At the r²SCAN (our DFT code, free layers: 3, k points: 12, layers: 6, spin orbit: False) level, atomic oxygen on the Ti monolayer supported on Re(0001) at a strain of +3% shows an E_ads(O) at 1/4 ML of -6.83 eV.
According to HSE06 (our DFT code, free layers: 2, layers: 4), oxygen on a monolayer of Tc on Ir on Re(0001) has an E_ads(O) at 1/4 ML of -4.02 eV and a work function at 1/4 ML relative to the clean surface of -0.03 eV.
At the HSE06 (our DFT code, free layers: 2, k points: 16, layers: 4) level, oxygen on a monolayer of Pd on Ru(0001) at +3% strain shows an E_ads(O) at 1/4 ML of -0.48 eV and a work function at 1/4 ML relative to the clean surface of 1.15 eV.
At the HSE06 (our DFT code, free layers: 2, k points: 24, layers: 4) level, atomic oxygen on the Rh monolayer supported on Pt(111) at a strain of -1.3% shows an E_ads(O) at 1/4 ML of -2.66 eV and a work function at 1/4 ML relative to the clean surface of 0.85 eV.
According to HSE06 (our DFT code, free layers: 2, k points: 12, layers: 4), oxygen on a monolayer of Tc on Au(111) at -0.5% strain has an E_ads(O) at 1/4 ML of -4.53 eV, an incremental adsorption energy of O from 1/4 to 1/2 ML coverage of -4.15 eV and a work function at 1/4 ML relative to the clean surface of -0.48 eV.
At the HSE06 (VASP, free layers: 2, k points: 12, layers: 4) level, O* on strained Al(111) (ε = -3%) shows an E_ads(O) at 1/4 ML of -4.35 eV, an incremental adsorption energy of O from 1/4 to 1/2 ML coverage of -4.40 eV and a work function at 1/4 ML relative to the clean surface of 0.01 eV.
At the the mean of r²SCAN and BEEF-vdW level, atomic oxygen on the Re monolayer supported on Pd(111) at a strain of +3% shows an E_ads(O) at 1/4 ML of -3.97 eV and a layer inversion energy for the two outermost layers under adsorbed oxygen of 0.62 eV per atom.
According to r²SCAN (VASP, free layers: 2, k points: 12, layers: 4), O* on strained Ru(0001) (ε = +2%) has an E_ads(O) at 1/4 ML of -3.18 eV and an incremental adsorption energy of O from 1/4 to 1/2 ML coverage of -2.45 eV.